Hf2Nb2C2PN (space group #139) by r2SCAN (remark: doubtful: the cell and its end members may not have kept one structure) → enthalpy of mixing ΔH_mix from the P4/mmm end members HfNbCN and HfNbCP 56.10 meV/atom